Simulation summary

PBEsol ΔSCF on r2SCAN+rVV10 geometries predicts that a surface Co atom (bonded to H and 9 Co; level with the adsorbate-free surface's top heavy atom; one of 2 alike) beside reacted RuCp2 (split into C10H9Ru (on Co) and H (on Co)) on bare Co(0001) surface (coverage 1.19 per nm²) (remark: its lab check passed, but had no case like this; its calibration, in a metal, may not carry over; other products may be lower; about the mean of a spin-split line) has a core-level Co 2p3/2 binding energy (from the Fermi level, calibrated to one measured line) of 778.17 eV.
PBEsol ΔSCF on r2SCAN+rVV10 geometries predicts that a surface Co atom (bonded to 7 Si, and to Cl of the adsorbate; 0.5 Å below the adsorbate-free surface's top heavy atom) beside reacted BCl3 (split into BCl2 (on Co and Si) and Cl (on Co and Si)) on adsorbate-free CoSi₂(111) cut to expose an intact Si-Co-Si sandwich layer (coverage 0.91 per nm²) (remark: its lab check passed, but had no case like this; its calibration, in a metal, may not carry over; other products may be lower) has a core-level Co 2p3/2 binding energy (from the Fermi level, calibrated to one measured line) of 778.30 eV.
PBEsol ΔSCF on r2SCAN+rVV10 geometries gives a Co atom (bonded to 7 C, and to 2 Al of the surface) of intact adsorbed CoCp(CO)2 on pristine RuAl(110) (coverage 1.00 per nm²) (remark: its lab check passed, but had no case like this; its calibration, in a metal, may not carry over; less sure for a transition metal in a compound) a core-level Co 2p3/2 binding energy (from the Fermi level, calibrated to one measured line) of 779.06 eV.
RPBE ΔSCF on r2SCAN+rVV10 geometries predicts that a Co atom (bonded to 7 C, and to Rh of the surface) of intact adsorbed CoCp(CO)2 on bare Rh(111) (coverage 1.01 per nm²) (remark: its lab check passed, but had no case like this; its calibration, in a metal, may not carry over; at best metastable, as a reacted form is lower; less sure for a transition metal in a compound) has a core-level Co 2p3/2 binding energy (from the Fermi level, calibrated to one measured line) of 778.77 eV.